{"compound": "one antimony atom replacing a host atom in the outermost atomic plane of the stepped (211) face of rhodium", "method": "BEEF-vdW on rescaled rev-vdW-DF2 geometries", "remark": "the same calculation in rev-vdW-DF2 missed its lab check on pure metals", "substitution energy (Sb taken from gaseous SbH3 minus 3/2 H2, Rh returned to solid Rh) [eV]": -3.85, "segregation energy (from the like site 4.5 Å deep, negative if this site is favored) [eV]": -2.17}